Calculated properties

Ta<sub>2</sub>Ti<sub>4</sub>C<sub>5</sub>(10-1) surface (space group No. 12) / DFT (r2SCAN) / surface energy: 2.13 J m-2
Ir<sub>4</sub>BaSb<sub>12</sub> (space group No. 204) / DFT (r2SCAN) / calculated density: 9.35 g/cm3 / energy relative to competing phases: 53 meV/atom / atomisation energy per atom: 4.05 eV/atom / N(E<sub>F</sub>): 0.67 per eV per atom
Hf2TaN3 (space group P-3m1) / DFT (r2SCAN) / E<sub>form</sub>: -1.58 eV/atom
Sn<sub>2</sub>Zr<sub>3</sub>N<sub>2</sub> (space group No. 166) / DFT (r2SCAN) / G-modulus: 87 GPa / E-modulus: 216 GPa
Ta<sub>11</sub>Li<sub>7</sub>N<sub>16</sub> (space group No. 10) / DFT (r2SCAN) / E<sub>form</sub>: -1.22 eV/atom
GaInNi<sub>8</sub>Co<sub>12</sub>NaB<sub>6</sub> (space group No. 216) / DFT (r2SCAN) / G-modulus: 94 GPa / E-modulus: 245 GPa
V<sub>2</sub>U<sub>2</sub>CuRbO<sub>12</sub> (space group No. 14) / DFT (r2SCAN) / E<sub>form</sub>: -2.70 eV/atom
SnTi<sub>4</sub>C<sub>3</sub>(10-12) surface (space group No. 194) / DFT (r2SCAN) / electron work function: 3.54 eV
GaPd<sub>2</sub>Ca<sub>2</sub> (space group No. 15), H<sub>i</sub> center / DFT (r2SCAN) / binding energy for single-H insertion: 0.17 eV / relaxation volume of one H interstitial: 6.5 Å^3 / change in total magnetization of the cell upon insertion of one H atom: 0.00 Bohr magnetons
zinc silicon arsenide (space group No. 112) / DFT (r2SCAN) / mean atomic volume: 21.4 Å³ per atom
HgAgZr<sub>4</sub>Hf<sub>2</sub>(111) surface (space group No. 47) / r2SCAN+rVV10 / surface energy: 2.04 J m-2
AlGa<sub>3</sub>Ag<sub>4</sub>Te<sub>8</sub> (space group No. 81), H<sub>i</sub> center / r2SCAN+rVV10, against HSE06's band edges / donor level below the CBM: 0.72 eV / acceptor CTL w.r.t. VBM: 0.70 eV / deepest defect level measured from the nearest band edge: 0.70 eV / formation energy of interstitial H⁺ with the Fermi level at the valence band maximum: 1.20 eV
InNiNd<sub>2</sub> (space group No. 63) / DFT-PBEsol / E<sub>form</sub>: -0.39 eV/atom
GeSi<sub>3</sub>C<sub>4</sub> (space group No. 186) / hybrid DFT (HSE06) / calculated band-gap energy: 3.21 eV
HfZrO4 (space group P21/c), (010) surface / r2SCAN+rVV10 / surface energy: 1.63 J m-2
Lu4Hf3S12 (space group C2/m) / r2SCAN+D4 / calculated band-gap energy: 1.79 eV
Ga<sub>2</sub>Ni<sub>3</sub>Si (space group No. 164) / DFT (r2SCAN) / G-modulus: 50 GPa / E-modulus: 138 GPa
double perovskite strontium iron tungstate(10-1) surface / DFT (r2SCAN) / electron work function: 2.60 eV
Hg<sub>2</sub>Rh<sub>5</sub>Mg<sub>4</sub>(001) surface (space group No. 139) / RPBE / RPBE ΔE<sub>ads</sub>(*Cl): -0.12 eV
orthorhombic lutetium molybdate / derived from HSE06, and from the study of self-trapping (r2SCAN, with the carrier's self-interaction removed), with any spin-orbit correction / calculated E<sub>g</sub> (incl. any SOC shift) − small electron polaron level depth: 3.66 eV
Ta4Ag (space group C2/m), (001) surface / DFT (r2SCAN) / electron work function: 4.01 eV
Lu2WO6 (space group P2/c) / r2SCANh / magnetization M: 0.00 μ_B/atom
In5Ga2N7 (space group P21) / DFT (r2SCAN) / magnetization M: 0.00 μ_B/atom
AcLi<sub>6</sub>Sb<sub>3</sub> (space group No. 166), elements: metals / r2SCAN+rVV10 / energy cost of the most favourable interchange of two atoms of different species: 2.41 eV